Calculated properties

Co6P7O24 (P21/m, No. 11) was studied in r2SCAN+U, where its V/N equals 11.5 Å^3/atom.

V2Ti3Si3 (P63/mcm, No. 193) was studied in r2SCAN, where its V/N equals 14.3 Å^3/atom.